First-principles data

- 2H-tungsten diselenide: PBE0 highest zone-center phonon frequency with LO-TO splitting 321 cm^-1